Simulation summary

* GeBiTe₂ (No. 166), ordering with P2/m symmetry, 50% of pairs unlike: PET-OMAD-S (machine-learned potential) ΔE vs. R3̄m order 0.062 meV/atom